Computed values

GGA-PBE run on rhombohedral NbAlMg2O6 [R3] finished: total (electronic + ionic) dielectric constant = 15.9
AM05 run on Co, (111)-oriented slab, thickness ≈ 8 Å, Pd substituted for the outermost Co finished: work function φ = 5.10 eV
PBE+U run on NbVO5 [Cc], neutral O vacancy (site 1 of 5), 28-atom cell (remark: doubtful) finished: net spin magnetization integrated over the cell = 2 μ_B, max. atomic spin moment ms = 1.057 μ_B
revTPSS run on rhombohedral Zn3Cd2S3Se2 [R3m], (11-20) surface, 4.0 Å thick film finished: ionization potential = 6.02 eV